Formula & System & Functional & Remark & Result \\
\hline
gaseous TeH(NCO) & name: hydrido(isocyanato)tellurium & ωB97M-V//ωB97X-D3(BJ) & not checked against measurements & vertical ionization potential 8.85 eV; ionization energy (adiabatic) 8.73 eV; vertical EA 0.39 eV; adiabatic electron affinity 1.62 eV; VDE of the anion 2.98 eV \\
gaseous Hf(SiH3)Cl3 & name: trichloro(silyl)hafnium & CCSD(T)//ωB97X-D3(BJ) & not checked against measurements & vertical ionization potential 9.73 eV; ionization energy (adiabatic) 9.00 eV; vertical EA 0.93 eV; adiabatic electron affinity 1.32 eV; VDE of the anion 1.94 eV \\
gaseous SiHMe & name: hydrido(methyl)silicon & r²SCAN-D4//ωB97X-D3(BJ) & not checked against measurements & vertical ionization potential 8.50 eV; ionization energy (adiabatic) 8.08 eV; vertical EA 0.88 eV; VDE of the anion 0.99 eV \\
gaseous InMe2(OH2) & name: aquadimethylindium & ωB97M-V//ωB97X-D3(BJ) & not checked against measurements & vertical ionization potential 6.42 eV; ionization energy (adiabatic) 5.13 eV; vertical EA 0.50 eV; AEA to a weakly bound anionic complex of fragments 1.34 eV; VDE (anion optimizes to a loose complex of fragments) 1.90 eV \\
gaseous BBr3(SMe2) & name: tribromo(dimethyl sulfide)boron & ωB97M-V//ωB97X-D3(BJ) & not checked against measurements & vertical ionization potential 9.52 eV; AEA to a weakly bound anionic complex of fragments 0.96 eV; VDE (anion optimizes to a loose complex of fragments) 4.52 eV \\
gaseous GeHMe & name: hydrido(methyl)germanium & r²SCAN-D4//ωB97X-D3(BJ) & not checked against measurements & vertical ionization potential 8.68 eV; ionization energy (adiabatic) 8.27 eV; vertical EA 0.87 eV; adiabatic electron affinity 0.95 eV; VDE of the anion 0.97 eV \\
gaseous Al(NEtMe2) & name: (ethyldimethylamine)aluminium & B2GP-PLYP-D3(BJ)//ωB97X-D3(BJ) & not checked against measurements & vertical ionization potential 4.55 eV; ionization energy (adiabatic) 4.49 eV \\
gaseous AlH(NMe2) & name: (dimethylamido)hydridoaluminium & PBE0-D3(BJ)//ωB97X-D3(BJ) & not checked against measurements & vertical ionization potential 7.61 eV; ionization energy (adiabatic) 6.76 eV; vertical EA 0.59 eV; adiabatic electron affinity 0.98 eV; VDE of the anion 1.23 eV \\
gaseous Zn(O2CH)2 & name: bis(formato)zinc & PBE0-D3(BJ)//ωB97X-D3(BJ) & not checked against measurements & vertical ionization potential 10.96 eV; adiabatic ionization potential with rearrangement of the cation 10.41 eV; adiabatic EA with rearrangement of the anion 0.78 eV; vertical detachment energy (VDE) of the structurally rearranged anion 2.35 eV \\
gaseous Mo(CO)4(NMe3) & name: tetracarbonyl(trimethylamine)molybdenum & ωB97M-V//ωB97X-D3(BJ) & not checked against measurements & vertical ionization potential 7.24 eV; vertical EA 0.69 eV; adiabatic electron affinity 0.97 eV; VDE of the anion 1.32 eV \\
gaseous Mo(CO)2(N2) & name: dicarbonyl(dinitrogen)molybdenum & PBE0-D3(BJ)//ωB97X-D3(BJ) & - & vertical ionization potential 7.81 eV \\
gaseous InFCl2 & name: dichlorofluoroindium & ωB97M-V//ωB97X-D3(BJ) & not checked against measurements & vertical ionization potential 12.17 eV; ionization energy (adiabatic) 11.35 eV; vertical EA 1.14 eV; adiabatic electron affinity 2.43 eV; VDE of the anion 3.50 eV \\